Calculated properties

At the r2SCAN+U with the gap of VASP's G0W0 from r2SCAN, with independent particles level, Sr2Mn2O5 in #55 (gap: G0W0, wavelength: 365, period: 100, width: 30, height: 150) shows a film refractive index at 365 nm of 2.83 and an extinction coefficient k of the film at 365 nm of 0.82.
According to r2SCAN, Hf6Sn2O in #128 has a bulk modulus B of 135 GPa.
According to r2SCAN+rVV10, Ba2TeO5 in #15 has a formation energy of -2.34 eV atom⁻¹.
At the r2SCAN+U level, Ni3(PO4)2 in #64 shows a theoretical density of 4.83 g/cm3.
According to PBEsol, with HSE06's band energies, defect chalcopyrite CdIn2Te4 in I-4 has a weighted electron mobility μ(m*_DOS/m_e)^(3/2) of 51 cm2/V·s and a μ_n (∥ c) of 850 cm2/V·s.
According to PBEsol, the (105) surface of SrPd2As2 in I4/mmm has a γ_surf of 0.78 J m-2.
At the HSE06 level, titanite-type CaAlTaO5 shows a total magnetic moment per atom of 0.00 μB per atom.
At the r2SCAN+rVV10 level, Sc2SeS2 in #70 shows a formation energy of -2.13 eV atom⁻¹.
According to r2SCAN, Sc4Ir2Pt in #166 has a volume of 18.8 Å3/atom.
According to r2SCAN, Dy2Hg3 in I4/mmm (remark: 4f levels left out) has a computed E_g of 0.00 eV.
According to HSE06, ZrSnO4 in #65 (temperature: 300) has a maximum directional lattice thermal conductivity κ_lat at room temperature (BTE with HSE06 force constants) of 40.23 W m-1 K-1, an average isotopically pure lattice thermal conductivity at room temperature (BTE, HSE06) of 31.30 W m-1 K-1, a 4ph share of the total scattering rate of heat-carrying phonons at room temperature (HSE06 phonon BTE) of 3.5 %, a mean free path above which phonons carry half of the heat at room temperature (Boltzmann transport, HSE06) of 63.3 nm, a κ_L along a at room temperature (HSE06, BTE) of 24.82 W m-1 K-1 and a lattice contribution to the thermal conductivity along b at room temperature (Boltzmann transport, HSE06 hybrid functional) of 26.20 W m-1 K-1.
At the anisotropic Eliashberg theory in r2SCAN level, Sr2N in R-3m shows an anisotropic Eliashberg T_c (r2SCAN, with any spin-orbit correction) of 0.0 K.